DFT results

Q: What does r²SCAN+rVV10 give for an unsupported ultrathin film of alpha-phase Ga2O3 (corundum, R-3c) consisting of 10 cation layers parallel to (10-10) (indexed in a 5.0 × 5.0 × 13.4 Å basis, double-sided HF adsorption, 3 per side per 67 Å² cell) (remark: not checked against measurements)?
A: The effective coordination number in cation layer 1 from the surface, averaged over both faces is 4.7, the effective coordination number in cation layer 2 from the surface, averaged over both faces is 5.4, the effective coordination number in cation layer 3 from the surface, averaged over both faces is 5.5, the effective coordination number in cation layer 4 from the surface, averaged over both faces is 5.7 and the effective coordination number in cation layer 5 from the surface, averaged over both faces is 5.7.

Q: What does r²SCAN+rVV10 give for an unsupported 6-cation-layer Hf0.5Zr0.5O2 (100) slab cleaved from the antipolar Pbca phase (Miller indices referred to a 10.0 × 5.2 × 5.1 Å cell, alternating Hf and Zr planes, 1 NH3 adsorbed per 27 Å² cell on each surface) (remark: not checked against measurements)?
A: The effective coordination number in cation layer 1 from the surface, averaged over both faces is 6.05, the effective coordination number in cation layer 2 from the surface, averaged over both faces is 6.8 and the effective coordination number in cation layer 3 from the surface, averaged over both faces is 6.9.

Q: What does r²SCAN+rVV10 give for free-standing TiO2 in the rutile structure (P42/mnm, (001) slab, thickness = 10 cation layers) (2×2 (84 Å²), 2×[O ⟶ 2 Cl] on each face) (remark: not checked against measurements)?
A: The effective coordination number in cation layer 1 from the surface, averaged over both faces is 4.4, the effective coordination number in cation layer 2 from the surface, averaged over both faces is 4.5, the effective coordination number in cation layer 3 from the surface, averaged over both faces is 5.6, the effective coordination number in cation layer 4 from the surface, averaged over both faces is 5.7 and the effective coordination number in cation layer 5 from the surface, averaged over both faces is 5.8.

Task: estimate the r²SCAN+rVV10 result for a (110)-cut slab of B1-GaN (Fm-3m) with 9 cationic layers and vacuum on both sides (unpassivated) (remark: not checked against measurements; it may have no barrier to the lower form; only metastable).
Answer: effective coordination number in cation layer 1 from the surface, averaged over both faces 3.9, effective coordination number in cation layer 2 from the surface, averaged over both faces 5.6, effective coordination number in cation layer 3 from the surface, averaged over both faces 5.9, effective coordination number in cation layer 4 from the surface, averaged over both faces 6.0 and effective coordination number in cation layer 5 from the surface, averaged over both faces 6.0